Calculated properties

Within r2SCAN, orthorhombic Ga₃PdY₄ (Pmm2, no. 25) is found to have a Fermi-level density of states of 0.74 per eV per atom. SrNiC (P4/nmm) was studied in r²SCAN+rVV10, where its lightness (L*) equals 74, its color coordinate a* equals 8, its b* (CIELAB color) equals 10 and its CIELAB chroma equals 13. Within r2SCAN, tetragonal CoTa₄P (I422, no. 97) is found to have an absolute value of the nuclear quadrupole coupling constant of cobalt of 74.0 MHz, a highest zero-field quadrupole resonance frequency of the Co nuclei of 15.9 MHz, a principal EFG component V_zz at the P site of 2.49 ×10²¹ V/m² and a P-site field-gradient asymmetry parameter of 0.00. Within r2SCAN, Yb2ScSbO6 (P21/c) is found to have an atomic volume of 12 Å3/atom. Within r²SCAN+U, MnNpBr5 (C2/c) is found to have a heat of formation of -1.6 eV per atom. Within r2SCAN, tetragonal SnNi₂Ti₂Sb (I4̄2d, no. 122) is found to have a ⟨V_Bader⟩(Ti) of 11.2 Å3, a ⟨V_Bader⟩(Ni) of 16.1 Å3, a ⟨V_Bader⟩(Sn) of 23.5 Å3 and a ⟨V_Bader⟩(Sb) of 24.9 Å3. Within r2SCAN, tetragonal AgRh₃Y₄ (P4/mmm, no. 123) is found to have a plasma energy ħω_p of 4.45 eV, a v_F,rms of 5.35 ×10⁵ m/s, a ρλ of 14.7 ×10⁻¹⁶ Ω m², a lowest plasma frequency ω_p of 4.27 eV, a Drude plasma energy (maximum over directions) of 4.54 eV and a resistivity scaling figure of merit ρλ for the best axis of 13.3 ×10⁻¹⁶ Ω m². Li2PuZr2Se6 (C2/m) was studied in r2SCAN, where its heat of formation equals -1.6 eV per atom. Within r2SCAN, rhombohedral Pd₂NiSc₄ (R3̄m, no. 166) is found to have a lightness (L*) of 70, a color coordinate a* of 8, a b* (CIELAB color) of 8 and a CIELAB chroma of 12. Within r2SCAN, trigonal PtSbSe (P3m1, no. 156) is found to have a mean Bader effective charge Q_B of Pt of -0.47 e, a mean Bader effective charge Q_B of Sb of 0.80 e and a mean Bader effective charge Q_B of Se of -0.33 e. cubic GdNaK₂F₆ (Fm3̄m, no. 225) was studied in HSE06, where its calculated smallest valence-to-conduction band separation at the same k-point equals 8.05 eV. Within r2SCAN, tetragonal AlGaMgO₄ (P4₁22, no. 91) is found to have a principal EFG component V_zz at the Mg site of 0.032 ×10²¹ V/m², a Mg-site field-gradient asymmetry parameter of 0.11, an absolute value of the nuclear quadrupole coupling constant of magnesium of 0.156 MHz, a highest zero-field quadrupole resonance frequency of the Mg nuclei of 0.047 MHz, a principal EFG component V_zz at the Ga site of -2.74 ×10²¹ V/m² and a Ga-site field-gradient asymmetry parameter of 0.08. Within r2SCAN, orthorhombic PtIrMo (Imm2, no. 44) is found to have a heat of formation of -0.3 eV per atom. Within r2SCAN, tetragonal Ga₂Mg₆Sr (P4/mmm, no. 123) is found to have a hyperbolic bandwidth of 0.00 eV and an average interband ε₂ between 800 and 2500 nm of 44. Within r²SCAN+U, monoclinic FeCaF₅ (C2/c, no. 15) is found to have a calculated smallest valence-to-conduction band separation at the same k-point of 3.65 eV. Within r2SCAN, tetragonal Ni₄La₂SbAs₃ (P4̄m2, no. 115) is found to have a ⟨V_Bader⟩(La) of 20.8 Å3, a ⟨V_Bader⟩(Ni) of 13.8 Å3, a ⟨V_Bader⟩(Sb) of 21.3 Å3 and a ⟨V_Bader⟩(As) of 20.1 Å3. Within r²SCAN+rVV10, orthorhombic C₅H₆MnN₈ (Fdd2, no. 43) is found to have an electron occupation of the 3d subshell per manganese atom of 5.2, an occupied Mn 3d band centre relative to the VBM of -2.14 eV, an electron occupation of the 2p subshell per carbon atom of 2.5, an occupied C 2p band centre relative to the VBM of -6.37 eV, an electron occupation of the 2p subshell per nitrogen atom of 3.2 and an occupied N 2p band centre relative to the VBM of -5.62 eV. Within r²SCAN+U, tetragonal MoTiHfO₆ (P4₂nm, no. 102) is found to have an atomic volume of 12 Å3/atom. Within r2SCAN, orthorhombic Mo₃VNb₄ (Pmmm, no. 47) is found to have a ⟨V_Bader⟩(Nb) of 15.8 Å3, a ⟨V_Bader⟩(V) of 13.3 Å3 and a ⟨V_Bader⟩(Mo) of 18.6 Å3. KTlZn2Cl8 (C2/m) was studied in r²SCAN+rVV10 shifted to the HSE06 gap, where its direct absorption edge (α = 1 μm⁻¹) equals 2.84 eV, its calculated optical absorption onset relative to E_g equals 0.06 eV, its direct absorption edge (α = 10 μm⁻¹) equals 3.46 eV, its coefficient of direct absorption for 589 nm light equals 0.00 per μm and its η_max of an ideal 0.5 μm thick solar cell (direct transitions only) equals 6.2 %. Within r2SCAN, orthorhombic GaInCa₂O₅ (Cmc2₁, no. 36) is found to have an energy above the convex hull of 13 meV atom⁻¹, an E_coh of 5.17 eV per atom and a ρ_calc of 4.94 g cm⁻³. trigonal ThNaKF₆ (P3̄, no. 147) was studied in r2SCAN, where its mean Bader effective charge Q_B of K equals 0.90 e, its mean Bader effective charge Q_B of Na equals 0.91 e, its mean Bader effective charge Q_B of Th equals 3.03 e and its mean Bader effective charge Q_B of F equals -0.81 e. RbScSnCl6 (P312) was studied in r²SCAN+rVV10, where its density-of-states mass of conduction electrons equals 35 m₀, its conduction band effective density of states N_c at 300 K equals 5.2e+21 cm^-3, its energy separation to the next conduction band equals 0.00 eV, its hole mass equals 9.7 m₀, its density of states effective mass of holes equals 9.3 m₀ and its hole effective density of states (Nv) at 300 K equals 7.1e+20 cm^-3. Within r²SCAN+U, monoclinic CeFr₃F₆ (C2/m, no. 12) is found to have an electron effective mass at 6° from the normal to the bc plane of 0.41 m₀, an electron effective mass along [010] of 0.43 m₀ and an electron m* at 6° relative to the c axis of 0.50 m₀.